Simulation summary

Formula & Symmetry & Method & Remark & net magnetic moment μ [μB/atom] \\
\hline
Os$_{3}$Ni$_{4}$W & P-6m2 & DFT-r2SCAN & - & 0.25 \\
lithium hexahydroxyplatinate & C2 & r2SCAN+rVV10 & - & 0.00 \\
Al$_{2}$Cr$_{15}$Lu$_{2}$ & R-3m & DFT-PBE & - & 0.00 \\
potassium metaaluminate & P2$_{1}$2$_{1}$2$_{1}$ & DFT-r2SCAN & - & 0.00 \\
beta-anhydrous magnesium chloride & - & r2SCAN+rVV10 & - & 0.00 \\
Cr$_{4}$Ti$_{3}$As$_{7}$ & R-3m & DFT-r2SCAN & the magnetic order is undecided & 0.00 \\
TcRbClF$_{4}$ & Ima2 & DFT-r2SCAN & - & 0.00 \\
Mn$_{2}$BiYO$_{6}$ & R3 & r2SCAN+U & - & 0.80 \\
Lu$_{3}$Te$_{4}$ & C2/m & r2SCAN+D4 & - & 0.00 \\
ScIBr & P21/m & r2SCAN+rVV10 & - & 0.00 \\
TlH$_{2}$SI & Pmma & r2SCAN+rVV10 & - & 0.00 \\
Sn$_{3}$In$_{3}$La$_{2}$ & Pmmm & DFT-r2SCAN & - & 0.00 \\
Ca2LaTl & P4/mmm & DFT-r2SCAN & - & 0.00 \\
Mn$_{4}$KP$_{3}$ & P4/mmm & DFT-r2SCAN & - & 0.00 \\
VCl$_{2}$·2H$_{2}$O & C2/m & r2SCAN+U+rVV10 & - & 0.00 \\
AuLiBr$_{4}$ & P-42c & DFT-HSE06 & - & 0.00 \\
CoNa₅O₄ & Pmmn & DFT-PBE & - & 0.40 \\
4H-gallium monoselenide & - & r2SCAN+D3 & - & 0.00 \\
YRh2P2 & I4/mmm & DFT-r2SCAN & - & 0.00 \\
Fe$_{5}$Na$_{3}$O$_{8}$ & P1 & DFT-r2SCAN & - & 0.19 \\
tristrontium diarsenide & P-3m1 & DFT-PBE & - & 0.00 \\
CuSr$_{2}$O$_{2}$I$_{2}$ & I4/mmm & r2SCAN+rVV10 & - & 0.00 \\
GaZnNi$_{4}$ & Amm2 & DFT-r2SCAN & - & 0.11 \\
GaCuTiGe & P4/nmm & r2SCAN+rVV10 & - & 0.00 \\